Calculated properties

At the HSE06 on r2SCAN geometries level, an O atom (bonded to 3 In and 1 Zn at 2.11 to 2.30 Å) in amorphous ternary oxide containing indium and zinc in a mole ratio of 1 to 1 (non-defective cell, melt-quench realization 2) (remark: such values missed their lab check; a learned potential made the glass) shows a quadrupole coupling C_Q of ¹⁷O of 2.83 MHz.

At the LAK on r2SCAN geometries level, an O atom (bonded to 1 In, 1 Ga and 1 Zn at 1.81 to 2.03 Å) in InGaZnO₄ in a low-density amorphous state at 4.75 g/cm³ (non-defective cell, melt-quench realization 1) (remark: such values missed their lab check; a learned potential made the glass) shows a quadrupole coupling C_Q of ¹⁷O of 3.35 MHz.

At the LAK on r2SCAN geometries level, an O atom (bonded to 4 In at 2.16 to 2.39 Å) in amorphous In-Ga-Zn-O (In:Ga:Zn = 4:2:3) (non-defective cell, melt-quench realization 6) (remark: such values missed their lab check; a learned potential made the glass) shows a quadrupole coupling C_Q of ¹⁷O of 2.04 MHz.

At the HSE06 on r2SCAN geometries level, an O atom (bonded to 2 In and 1 Ga; 3.36 Å from the defect) at interstitial H (charge +1; as a hydroxyl; nearest metals Zn at 2.5 Å, Zn at 2.6 Å, In at 2.6 Å, In at 2.6 Å and In at 2.8 Å) in amorphous In-Ga-Zn-O (In:Ga:Zn = 5:1:6) (remark: such values missed their lab check; a learned potential made the glass) shows a quadrupole coupling C_Q of ¹⁷O of 5.35 MHz.

According to LAK on r2SCAN geometries, an O atom (bonded to 2 In and 1 Ga; 3.44 Å from the defect) at interstitial H (charge +1; as a hydroxyl; nearest metals Ga at 2.4 Å, In at 2.4 Å, Ga at 2.6 Å, Ga at 2.6 Å and In at 2.8 Å) in amorphous ternary oxide containing indium and gallium in a mole ratio of 2 to 1 (remark: such values missed their lab check; a learned potential made the glass; includes a lasting rearrangement of the glass) has a quadrupole coupling C_Q of ¹⁷O of 3.60 MHz.

According to r²SCAN, an O atom (bonded to 3 In and 1 Ga; 2.94 Å from the defect) at interstitial H (charge -1; as a hydroxyl; nearest metals Ga at 2.5 Å, In at 2.6 Å, Ga at 2.8 Å, In at 3.2 Å and In at 3.3 Å) in amorphous ternary oxide containing indium and gallium in a mole ratio of 1 to 1 (remark: such values missed their lab check; a learned potential made the glass; metals trap two of the electrons, and in HSE06 such forms are almost never as stable as charge +1) has a quadrupole coupling C_Q of ¹⁷O of -2.22 MHz and a field-gradient asymmetry η of 0.76.

According to HSE06 on r2SCAN geometries, an O atom (bonded to 2 In and 2 Zn; 3.39 Å from the defect) at an O vacancy holding one H (charge +1; as H on metal; the missing O was bonded to 2 In and 2 Zn; nearest metals Zn at 2.0 Å, Zn at 2.1 Å, In at 2.1 Å, In at 2.4 Å and Zn at 3.4 Å) in amorphous ternary oxide containing indium and zinc in a mole ratio of 1 to 2 (remark: such values missed their lab check; a learned potential made the glass) has a quadrupole coupling C_Q of ¹⁷O of -3.70 MHz.

According to r²SCAN, an O atom (bonded to 1 In, 1 Ga and 1 Zn; 2.49 Å from the defect) at interstitial H (charge -1; as a hydroxyl; nearest metals Zn at 2.5 Å, Ga at 2.5 Å, In at 2.8 Å, Zn at 2.8 Å and In at 3.0 Å) in amorphous In-Ga-Zn-O (In:Ga:Zn = 2:2:1) (remark: such values missed their lab check; a learned potential made the glass; metals trap two of the electrons, and in HSE06 such forms are almost never as stable as charge +1) has a quadrupole coupling C_Q of ¹⁷O of 5.00 MHz and a field-gradient asymmetry η of 0.17.

At the r²SCAN level, an O atom (bonded to 3 Ga; 2.96 Å from the defect) (the higher in coupling of 2 such) at an O vacancy (charge 0; the missing O was bonded to 3 Ga; nearest metals Ga at 1.2 Å, Ga at 1.9 Å, Ga at 2.5 Å, Ga at 3.3 Å and Ga at 3.4 Å) in Ga₂O₃ (amorphous) (remark: such values missed their lab check; a learned potential made the glass; includes a lasting rearrangement of the glass) shows a quadrupole coupling C_Q of ¹⁷O of 5.40 MHz and a field-gradient asymmetry η of 0.50.

At the r²SCAN level, an O atom (bonded to 2 In and 2 Zn; 3.29 Å from the defect) at an O vacancy holding two H (charge +2; as one H on metal and a hydroxyl; the missing O was bonded to 2 In and 1 Zn; nearest metals In at 2.0 Å, In at 2.1 Å, Zn at 2.3 Å, In at 3.2 Å and Zn at 3.3 Å) in amorphous In-Ga-Zn-O (In:Ga:Zn = 5:1:3) (remark: such values missed their lab check; a learned potential made the glass) shows a quadrupole coupling C_Q of ¹⁷O of 2.32 MHz and a field-gradient asymmetry η of 0.74.

At the r²SCAN level, an O atom (bonded to 1 Ga and 3 Zn; 3.48 Å from the defect) at interstitial H (charge +1; as a hydroxyl; nearest metals Zn at 2.3 Å, Ga at 2.5 Å, In at 2.7 Å, Zn at 2.8 Å and Ga at 3.0 Å) in amorphous In-Ga-Zn-O (In:Ga:Zn = 1:2:1) (remark: such values missed their lab check; a learned potential made the glass; includes a lasting rearrangement of the glass) shows a quadrupole coupling C_Q of ¹⁷O of 1.39 MHz and a field-gradient asymmetry η of 0.60.

According to LAK on r2SCAN geometries, an O atom (bonded to 3 In and 1 Ga; 2.87 Å from the defect) at interstitial H (charge -1; as H on metal; nearest metals In at 1.8 Å, Ga at 1.9 Å, Ga at 3.2 Å, In at 3.3 Å and Ga at 3.7 Å) in amorphous ternary oxide containing indium and gallium in a mole ratio of 1 to 2 (remark: such values missed their lab check; a learned potential made the glass; usually not the lowest form at this charge) has a quadrupole coupling C_Q of ¹⁷O of -2.54 MHz.

According to LAK on r2SCAN geometries, an O atom (bonded to 1 In and 2 Ga at 1.80 to 2.08 Å) in amorphous In-Ga-Zn oxide (In:Ga:Zn = 1:3:2) (defect-free, quenched sample 4) (remark: such values missed their lab check; a learned potential made the glass) has a quadrupole coupling C_Q of ¹⁷O of 4.55 MHz.

According to LAK on r2SCAN geometries, an O atom (bonded to 1 In and 2 Ga; 3.60 Å from the defect) at interstitial H (charge +1; as a hydroxyl; nearest metals Ga at 2.4 Å, Ga at 2.5 Å, Ga at 2.6 Å, Ga at 2.6 Å and In at 2.7 Å) in amorphous In-Ga-Zn oxide (In:Ga:Zn = 1:4:1) (remark: such values missed their lab check; a learned potential made the glass) has a quadrupole coupling C_Q of ¹⁷O of 3.78 MHz.

At the HSE06 on r2SCAN geometries level, an O atom (bonded to 2 In, 1 Ga and 1 Zn; 2.74 Å from the defect) at an O vacancy holding two H (charge +2; as one H on metal and a hydroxyl; the missing O was bonded to 3 In and 1 Ga; nearest metals In at 2.2 Å, In at 2.2 Å, In at 2.3 Å, Ga at 2.4 Å and In at 3.1 Å) in amorphous In-Ga-Zn-O (In:Ga:Zn = 4:1:1) (remark: such values missed their lab check; a learned potential made the glass) shows a quadrupole coupling C_Q of ¹⁷O of -2.94 MHz.

At the LAK on r2SCAN geometries level, an O atom (bonded to 3 Ga at 1.81 to 1.93 Å) in amorphous ternary oxide containing gallium and zinc in a mole ratio of 5 to 1 (non-defective cell, melt-quench realization 1) (remark: such values missed their lab check; a learned potential made the glass) shows a quadrupole coupling C_Q of ¹⁷O of 5.56 MHz.

According to r²SCAN, an O atom (bonded to 3 In; 3.44 Å from the defect) at interstitial H (charge +1; as a hydroxyl; nearest metals In at 2.5 Å, Zn at 2.7 Å, In at 2.8 Å, Ga at 2.9 Å and In at 3.1 Å) in amorphous In-Ga-Zn-O (In:Ga:Zn = 2:1:2) (remark: such values missed their lab check; a learned potential made the glass) has a quadrupole coupling C_Q of ¹⁷O of 4.11 MHz and a field-gradient asymmetry η of 0.76.

According to HSE06 on r2SCAN geometries, an O atom (bonded to 3 In; 2.87 Å from the defect) at an O vacancy (charge 0; the missing O was bonded to 3 In; nearest metals In at 1.5 Å, In at 2.0 Å, In at 2.3 Å, In at 3.4 Å and In at 3.6 Å) in amorphous In2O3 (remark: such values missed their lab check; a learned potential made the glass; it may ionize in a larger cell) has a quadrupole coupling C_Q of ¹⁷O of 5.66 MHz.

According to r²SCAN, an O atom (bonded to 3 In; 3.96 Å from the defect) at interstitial H (charge +1; as a hydroxyl; nearest metals In at 2.5 Å, In at 2.7 Å, In at 2.7 Å, In at 2.9 Å and Ga at 2.9 Å) in amorphous In-Ga-Zn-O (In:Ga:Zn = 3:2:1) (remark: such values missed their lab check; a learned potential made the glass) has a quadrupole coupling C_Q of ¹⁷O of 3.72 MHz and a field-gradient asymmetry η of 0.49.

At the LAK on r2SCAN geometries level, an O atom (bonded to 2 Ga and 1 Zn; 3.65 Å from the defect) at interstitial H (charge -1; as H on metal; nearest metals Ga at 1.5 Å, In at 2.3 Å, Zn at 2.5 Å, Zn at 2.5 Å and Zn at 3.1 Å) in amorphous In-Ga-Zn-O (In:Ga:Zn = 1:1:4) (remark: such values missed their lab check; a learned potential made the glass; usually not the lowest form at this charge; includes a lasting rearrangement of the glass) shows a quadrupole coupling C_Q of ¹⁷O of 4.99 MHz.

According to r²SCAN, an O atom (bonded to 1 Ga and 3 Zn; 3.98 Å from the defect) at interstitial H (charge -1; as a hydroxyl; nearest metals Ga at 2.4 Å, Zn at 2.6 Å, In at 2.7 Å, In at 2.7 Å and Zn at 3.0 Å) in amorphous In-Ga-Zn-O (In:Ga:Zn = 1:3:6) (remark: such values missed their lab check; a learned potential made the glass; metals trap two of the electrons, and in HSE06 such forms are almost never as stable as charge +1) has a quadrupole coupling C_Q of ¹⁷O of -2.32 MHz and a field-gradient asymmetry η of 0.82.

According to LAK on r2SCAN geometries, an O atom (neighbours Zn at 2.05 Å (which has 4 O), In at 2.10 Å (5 O), In at 2.30 Å (6 O), In at 2.35 Å (6 O); 3.59 Å from the defect) at interstitial H (charge -1; as H on metal; nearest metals Zn at 1.6 Å, Zn at 1.7 Å, In at 3.0 Å, Zn at 3.3 Å and In at 3.4 Å) in amorphous In-Zn oxide (In:Zn = 2:1) (remark: such values missed their lab check; a learned potential made the glass; usually not the lowest form at this charge) has a quadrupole coupling C_Q of ¹⁷O of -4.17 MHz and a field-gradient asymmetry η of 0.46.

At the r2SCAN with semicore states level, an O atom (bonded to 2 In and 1 Zn at 2.05 to 2.20 Å) in amorphous In-Ga-Zn-O (In:Ga:Zn = 3:1:2) (non-defective cell, melt-quench realization 2) (remark: such values missed their lab check; a learned potential made the glass) shows a quadrupole coupling C_Q of ¹⁷O of 3.23 MHz.

According to r²SCAN, an O atom (bonded to 2 In and 2 Zn; 3.14 Å from the defect) at an O vacancy holding two H (charge 0; as two H on metals; the missing O was bonded to 2 In, 1 Ga and 1 Zn; nearest metals Ga at 2.2 Å, Zn at 2.2 Å, In at 2.2 Å, In at 2.3 Å and In at 3.6 Å) in amorphous In-Ga-Zn-O (In:Ga:Zn = 10:1:1) (remark: such values missed their lab check; a learned potential made the glass) has a quadrupole coupling C_Q of ¹⁷O of 2.92 MHz and a field-gradient asymmetry η of 0.46.

At the LAK on r2SCAN geometries level, an O atom (bonded to 2 In and 2 Ga; 2.47 Å from the defect) at an O vacancy holding two H (charge 0; as two H on metals; the missing O was bonded to 1 In and 3 Ga; nearest metals Ga at 2.1 Å, Ga at 2.1 Å, In at 2.3 Å, Ga at 2.8 Å and In at 3.5 Å) in amorphous ternary oxide containing indium and gallium in a mole ratio of 1 to 5 (remark: such values missed their lab check; a learned potential made the glass) shows a quadrupole coupling C_Q of ¹⁷O of -3.08 MHz.

According to LAK on r2SCAN geometries, an O atom (bonded to 4 In; 2.99 Å from the defect) (the higher in coupling of 2 such) at interstitial H (charge -1; as H on metal; nearest metals In at 2.0 Å, In at 2.0 Å, In at 2.8 Å, In at 2.9 Å and In at 3.0 Å) in amorphous In-Ga-Zn oxide (In:Ga:Zn = 3:1:1) (remark: such values missed their lab check; a learned potential made the glass; usually not the lowest form at this charge; includes a lasting rearrangement of the glass) has a quadrupole coupling C_Q of ¹⁷O of 2.49 MHz.

At the r²SCAN level, an O atom (bonded to 2 In and 1 Ga at 1.79 to 2.13 Å) in amorphous In-Ga-Zn-O (In:Ga:Zn = 2:1:1) (non-defective cell, melt-quench realization 5) (remark: such values missed their lab check; a learned potential made the glass) shows a quadrupole coupling C_Q of ¹⁷O of 4.76 MHz and a field-gradient asymmetry η of 0.42.